[r2SCAN+rVV10] 5-cation-layer unsupported (010) slab of polar Pmn2_1 HfO₂, Miller indices referred to a 3.4 × 5.1 × 3.8 Å cell, clean surface (remark: this method missed its lab check): Δd_1,2/d_bulk (cation layers counted from the higher-vacuum-level face) = 1.1 %, Δd_2,3/d_bulk (cation layers counted from the higher-vacuum-level face) = 0.3 %, Δd_3,4/d_bulk (cation layers counted from the higher-vacuum-level face) = 0.3 %, Δd_4,5/d_bulk (cation layers counted from the higher-vacuum-level face) = 5.7 %
[r2SCAN+rVV10] freestanding anatase-phase (I41/amd) TiO₂ nanosheet with (112) faces and 6 cation layers, 1 H₂O adsorbed on each surface per 29 Å² cell (remark: not checked against measurements): (d_1,2 − d_bulk)/d_bulk for cation planes numbered from the surface (mean over both sides of the slab) = -1.6 %, (d_2,3 − d_bulk)/d_bulk for cation planes numbered from the surface (mean over both sides of the slab) = -0.2 %, (d_3,4 − d_bulk)/d_bulk for cation planes numbered from the surface (mean over both sides of the slab) = -0.5 %